Computed values

* MnZnAl2 (P4/mmm): r2SCAN volume 14.5 Å³ per atom
* Ti₃CrAl₂N₂ (P6₃/mmc): r2SCAN volume 12.7 Å³ per atom
* GaAlVO₄ (Imma): r²SCAN+U volume 10.0 Å³ per atom
* ScTiPt2 (P-1): r2SCAN volume 17.1 Å³ per atom
* ScAl₄Bi₄ (Pm): r²SCAN+rVV10 volume 25.5 Å³ per atom
* BaFe₂Al₉ (P6/mmm): r2SCAN volume 18.1 Å³ per atom
* CuSc₂O₄ (P2₁/c): r2SCAN volume 11.1 Å³ per atom
* V₂SiO₆ (Pnma): r²SCAN+U volume 10.5 Å³ per atom
* BaSr₅As₃ (P1̄): r2SCAN volume 36.1 Å³ per atom
* MnFe₆(PO₄)₈ (P1): r²SCAN+U volume 11.6 Å³ per atom
* Li2CoN (P-3m1): r2SCAN volume 10.8 Å³ per atom
* BaV₂S₅ (Pmmn): r²SCAN+rVV10 volume 22.4 Å³ per atom
* Na₂Mn₃O₄ (P3̄m1): r²SCAN+U volume 13.3 Å³ per atom
* HfTaN₃ (Cmcm): B3LYP volume 11.3 Å³ per atom
* Fe₃Cu₂ZnAl₄ (Pmmm): r2SCAN volume 12.3 Å³ per atom
* Mg₅Se₃S₂ (R3̄m): r2SCAN volume 19.3 Å³ per atom